Simulation summary

When the (0001) surface of corundum-type In2O3 (d_slab = 4.9 Å) is calculated with r²SCAN, the E_vac − E_VBM is 5.68 eV. Experimentally, In2O3 (Ia-3) has an ionisation energy of 8.15 eV.
We ran HSE on the (110) surface of HfMnIrRh (No. 216) (d_slab = 6.6 Å) and found that its magnetization M is 1.18 μB per atom.
When the (100) surface of FrGaSSe (No. 2) (d_slab = 11.1 Å) is calculated with HSE, the calculated lowest direct band-gap energy E_dir is 3.352 eV.
When Va_Sn (q = 0) (site 2 of 3) in SrNb6Sn6 (No. 191) (26 atoms per supercell) is calculated with GGA-PBEsol, the D(E) averaged from about 0.4 eV below to about 0.4 eV above EF is 0.691 states/eV per atom.
When the (010) surface of TiCoNi4Al4 (No. 8) (d_slab = 4.1 Å) is calculated with vdW-DF2, the D(E) averaged from about 0.2 eV below to about 0.2 eV above EF is 0.758 states/eV per atom.
We ran SevenNet-0 (machine-learned potential) on NiV2O6 (Amm2) and found that its modulus of rigidity (Hill average) is 13.92 GPa, its aggregate Young's modulus Y (VRH) is 38.63 GPa, its Poisson's ratio (Voigt–Reuss–Hill average) is 0.388, its longitudinal sound velocity vl (polycrystalline) is 4.980 km/s, its transverse acoustic velocity vT in polycrystalline form is 2.132 km/s and its Debye temperature from elastic wave velocities is 287.9 K.
When TaGe2 (No. 180) is calculated with r²SCAN, the formation energy is -0.19 eV/atom.
When a (101) thin film of TaIr (~11 Å thick ({210} of the parent cubic lattice)) is calculated with mBEEF, the D(E) averaged from about 0.2 eV below to about 0.2 eV above EF is 0.874 states/eV per atom.